Calculated properties

crystal & space group & case & functional & remark & result \\
\hline
monoclinic HfO2 & P21/c & Nb on Hf's site next to Y on Hf's site, charge 0 & r²SCAN & such values missed their lab check, which had only other elements & initial-state Hf 4f core-level binding energy shift relative to the pristine crystal for an atom 3.1 Å from the defect center -0.12 eV \\
Nd:ZrO2 in the antipolar Pbca phase, 6.25 cation% Nd, with compensating V_O on 1.56% of O sites & - & in-plane cell vectors of the polar phase's (111) plane scaled by -2% biaxial strain, own orientation of lowest energy, one special quasi-random Zr30Nd2O63 cell & r²SCAN+rVV10 & - & mean Bader charge on Nd atoms 2.19 e; mean Bader charge on Zr atoms 2.68 e; mean Bader charge on O atoms -1.35 e \\
amorphous InGaZnO_x (In/Ga/Zn molar ratio 4/1/1) & - & O atom (bonded to 2 In and 1 Ga at 1.81 to 2.22 Å), undefected host, quenched structure no. 5 & r²SCAN & such values missed their lab check; a learned potential made the glass & NQCC C_Q for ¹⁷O 4.42 MHz; asymmetry ηQ of the quadrupole coupling tensor 0.77 \\
thermal (plasma-free) ALD of Ru on Ru(10-11), Ru(Me-amd)2(CO)2 + NH3 chemistry & - & doses: 10 Pa for 2 s then 100 Pa for 10 s, with 5 s purges, Me-amd: N,N'-dimethylacetamidinate & a mean-field microkinetic model on RPBE//rev-vdW-DF2 (worse than guessing on published processes) & this model missed its lab check; the precursor already loosens a ligand as it lands; the model has no sink for the precursor's carbon, so any that stays limits growth; no growth of Ru; that may be false, as this functional puts deposition too far uphill & net growth per cycle (GPC) of Ru at 300 °C 0.00 atoms/nm²; net growth per cycle (GPC) of Ru at 400 °C 0.00 atoms/nm² \\